crystal  system  functional  remark  lower limit of the log10 uptake rate ratio (bare Si/Si2N2O) at 500 °C  lower limit of the log10 uptake rate ratio (bare Si/Si2N2O) at 600 °C  upper bound of log₁₀ of the uptake rate on bare silicon relative to Si2N2O at 500 °C  upper bound of log₁₀ of the uptake rate on bare silicon relative to Si2N2O at 600 °C
bare Si(100), with buckled dimers (p(2×2)) versus amorphous Si2N2O with 1.7 NH2, 3.4 OH and 3.4 NH per nm²  initial uptake of Si2H6 with no inhibitor, precursor at 10 Pa  transition-state theory on HSE06-D3(BJ)//r2SCAN+rVV10 (no better than guessing on published processes)  r2SCAN+rVV10 missed its lab check on sticking probabilities; first steps on ideal surfaces, not a film's selectivity; one patch of a glass that a learned potential made; the limits are for a further step that takes 1 s or no time; the slab has a lower form; this approach missed its lab check on selectivity  7.1  5.6  8.5  7.5